crystal, symmetry, system, theory, result
HfSe₂Te₂Zr, P3̄m1, -, LDA, density of states within about 0.2 eV of the Fermi level 0.291 states/eV per atom
Si₄TaTi₂W, Pmm2, -, MS2, density of states within about 0.2 eV of the Fermi level 0.452 states/eV per atom
PdAuCuZn, Pmmm, -, r²SCAN, "density of states within about 0.2 eV of the Fermi level 0.190 states/eV per atom; mean Fermi velocity 7.352 10⁵ m/s; Drude plasma energy (mean over directions) 6.063 eV; resistivity times mean free path, ρλ (mean over directions) 14.42 10⁻¹⁶ Ω m²"
Co₄ScTi, F4̄3m, cell parameters taken from ScHfCo₄, PBEsol+SOC, "density of states within about 0.2 eV of the Fermi level 1.304 states/eV per atom; largest spin moment on one atom 0.858 μB; largest orbital moment on one atom, in size 0.057 μB"
CaGa₄, I4/mmm, -, PBEsol, "density of states within about 0.2 eV of the Fermi level 0.207 states/eV per atom; Drude plasma energy (mean over directions) 4.921 eV; Drude plasma energy (in the basal plane) 5.661 eV; Drude plasma energy (along c) 2.923 eV; resistivity times mean free path, ρλ (mean over directions) 21.25 10⁻¹⁶ Ω m²; resistivity times mean free path, ρλ (in the basal plane) 16.54 10⁻¹⁶ Ω m²"
ZnNi2Cu3, P6/mmm, on the lattice of MgNi2Cu3, WC, density of states within about 0.2 eV of the Fermi level 0.526 states/eV per atom; largest spin moment on one atom 0.000 μB
YNiC2, Amm2, -, LAK, density of states within about 0.2 eV of the Fermi level 0.265 states/eV per atom; mean Fermi velocity 4.057 10⁵ m/s
ordered SrAl₀.₅In₁.₅, Cm, -, optB88-vdW, density of states within about 0.2 eV of the Fermi level 0.344 states/eV per atom
AlLuMgY, F4̄3m, cell parameters taken from MgLaYAl, N12-SX, density of states within about 0.2 eV of the Fermi level 0.545 states/eV per atom; mean Fermi velocity 4.823 10⁵ m/s
ordered TiS₀.₅Se₁.₅, Pm, under uniaxial strain of -1.5% in the [100] direction, HSE06+D3(BJ), "density of states within about 0.2 eV of the Fermi level 0.104 states/eV per atom; energy relative to the unstrained cell 0.901 meV/atom; uniaxial stress, positive in tension -0.964 GPa"
AlBaPdZn₂, Imm2, at 2 GPa, r²SCAN, density of states within about 0.2 eV of the Fermi level 0.458 states/eV per atom
AgAuS₂, C2/m, under uniaxial strain of +2% in the [100] direction, r²SCAN+D3(BJ), "density of states within about 0.2 eV of the Fermi level 0.083 states/eV per atom; energy relative to the unstrained cell 0.592 meV/atom; uniaxial stress, positive in tension 0.461 GPa"
GeSe, I4/mmm, at 2 GPa, HSE06, density of states within about 0.2 eV of the Fermi level 0.116 states/eV per atom
AuBr₃ClKRb, Pm, -, r²SCAN, density of states within about 0.2 eV of the Fermi level 0.428 states/eV per atom
OTiZr₃, Pm3̄m, -, r²SCAN, "density of states within about 0.2 eV of the Fermi level 0.816 states/eV per atom; Drude plasma energy (mean over directions) 4.312 eV; resistivity times mean free path, ρλ (mean over directions) 10.85 10⁻¹⁶ Ω m²"
WNbCSi, Pmm2, on the lattice of WMoCSi, LDA (VWN), density of states within about 0.2 eV of the Fermi level 0.581 states/eV per atom; mean Fermi velocity 3.561 10⁵ m/s